Computed values

formula, system, functional, remark, result
perovskite modification of BaZrO₃, "I4/mcm film in (001) orientation, strained 0% along both in-plane directions, a ≤ b in the pseudocubic basis", PBEsol on r²SCAN+rVV10 geometries, not checked against measurements; its symmetry isn't settled, mean Z*aa(O) -2.95 e; average Born dynamical charge of O along b -2.95 e; mean oxygen Born dynamical charge along c -2.96 e
zinc-blende gallium phosphide, "substitutional C impurity at the Ga site (CGa), q = -1, C displaced from the lattice site after relaxation", DFT-PBEsol, "from a small supercell, whose images affect the defect strongly", C–P distance for the 3 nearest P atoms among the neighbors of C and of its initial site 1.83 Å; C–P stretching force constant for the 3 nearest P atoms among the neighbors of C and of its initial site 11.1 eV/Å²; 4th shortest C···P contact distance among P atoms adjacent to C or to its initial position 3.06 Å; k_stretch(C–P) for the 4th closest P to C among those adjacent to it or to its initial site 0.6 eV/Å²
monoclinic (P21/c) ZrO2 with Ca on 3.12% of the cation sites and compensating vacancies on 1.56% of the O sites, "stress-free, one quasi-random Zr31CaO63 cell", DFT-HSE06, not checked against measurements, "min(apc, bpc, cpc) 5.160 Å; length of the middle pseudocubic axis 5.203 Å; length of the longest pseudocubic cell edge 5.330 Å"
aqueous [VOCl(OH)3]²⁻, "distorted trigonal bipyramidal, doublet", B3LYP-D4/C-PCM with no outer waters, -, r(O–H) for the most positive H 0.969 Å; vibrational ZPE 113.2 kJ mol⁻¹; number of atoms coordinated to V 5